First-principles data

Calculations on Mn(SO2)2(AsF6)2 [Fdd2] with r2SCAN+U yield a highest phonon frequency of 1347 cm-1, a mean phonon frequency of 353 cm-1, a Debye temperature of the mean phonon frequency of 677 K, a widest phonon gap of 388 cm-1, a zero point energy of 65.6 meV/atom and an isochoric specific heat at 298 K of 0.716 J/(g K).